First-principles data

Task: estimate the HSE06 result for Ga on Si's site next to interstitial O in 4H-SiC (P63mc) (in its lowest form at each charge) (remark: not checked against measurements).
Answer: ε(+1/0) − E_VBM at ΔV/V = -1.5% (hydrostatic) 0.522 eV, ε(+1/0) − E_VBM at ΔV/V = +1.5% (hydrostatic) 0.507 eV, thermodynamic transition level ε(+1/0) relative to the valence band maximum under -2% biaxial strain in the (001) plane 0.426 eV, thermodynamic transition level ε(+1/0) relative to the valence band maximum under +2% biaxial strain in the (001) plane 0.356 eV, thermodynamic transition level (+1/0) relative to the valence band maximum, uniaxial stress along [100] giving -1% strain, energetically preferred orientation 0.435 eV and thermodynamic transition level (+1/0) relative to the valence band maximum, uniaxial stress along [100] giving +1% strain, energetically preferred orientation 0.459 eV